First-principles data

LaNiCuGa₅ (No. 44) | DFT (r2SCAN) | CIELAB lightness L*: 82 | colour parameter a*: 1 | b*: 3 | CIE 1976 a,b chroma: 3
Ni9S8 (Fm-3m) | hybrid DFT (HSE06) | computed band gap Eg: 0.00 eV